Simulation summary

| Compound | Symmetry | Case | Theory | Remark | Result | measured |
|---|---|---|---|---|---|---|
| Ga<sub>2</sub>O<sub>3</sub> | No. 62 | - | r2SCAN+D3(BJ)-ATM | - | average ε<sub>∞</sub> 3.550; static refractive index n(0) averaged over directions 1.884 | Ga2O3 (C2/m): electronic permittivity 3.7 (from n squared), refractive index 1.93 |
| TlLuK<sub>2</sub>I<sub>6</sub> | No. 146 | - | r2SCAN+D3(BJ)-ATM | - | average ε<sub>∞</sub> 3.513; static refractive index n(0) averaged over directions 1.874; extraordinary minus ordinary refractive index 0.003 | - |
| Cs2KLa3Te3Se3 | P1 | - | DFT-PBEsol | - | average ε<sub>∞</sub> 5.916; static refractive index n(0) averaged over directions 2.432 | - |
| Mg2Cd2SSe3 | P3m1 | -1% biaxial strain in the (11-20) plane | r2SCAN+D4 | - | average ε<sub>∞</sub> 5.003; static refractive index n(0) averaged over directions 2.237 | - |
| AuRbSeSO<sub>8</sub> | No. 1 | - | DFT-r2SCAN | - | average ε<sub>∞</sub> 3.162; static refractive index n(0) averaged over directions 1.778 | - |
| BiCa<sub>2</sub>SbO<sub>6</sub> | No. 148 | - | DFT-r2SCAN | - | average ε<sub>∞</sub> 4.508; static refractive index n(0) averaged over directions 2.123; extraordinary minus ordinary refractive index -0.103 | - |
| Zn<sub>6</sub>S<sub>2</sub>Te<sub>3</sub>Se | No. 1 | - | DFT-PBEsol | doubtful | average ε<sub>∞</sub> 7.994; static refractive index n(0) averaged over directions 2.827 | - |
| V<sub>2</sub>CdZnCu<sub>2</sub>O<sub>8</sub> | No. 12 | ε<sub>biax</sub> = +1.5% in the (001) plane | DFT-r2SCAN | - | average ε<sub>∞</sub> 5.983; static refractive index n(0) averaged over directions 2.446 | - |
| Ga<sub>2</sub>InP<sub>3</sub> | No. 9 | - | DFT-PBEsol | doubtful | average ε<sub>∞</sub> 10.97; static refractive index n(0) averaged over directions 3.313 | - |
| Mg4BiSbN6 | Cm | - | DFT-r2SCAN | - | average ε<sub>∞</sub> 5.764; static refractive index n(0) averaged over directions 2.401 | - |
| NbIn<sub>2</sub>CsTe<sub>4</sub> | No. 121 | - | DFT-r2SCAN | - | average ε<sub>∞</sub> 8.169; static refractive index n(0) averaged over directions 2.858 | - |
| PbCs<sub>2</sub>Cl<sub>3</sub>I | No. 107 | - | DFT-r2SCAN | - | average ε<sub>∞</sub> 3.128; static refractive index n(0) averaged over directions 1.769 | - |